Calculations on the point defect Al_Mg in periclase (MgO) (charge +1, atom: Mg with 6 O at 2.09 to 2.26 Å, 4.2 Å from the defect) with r2SCAN yield a Bader charge of Mg (ground state) of 1.67 e and a change in the Bader charge of Mg (from the perfect crystal) of 0.00 e.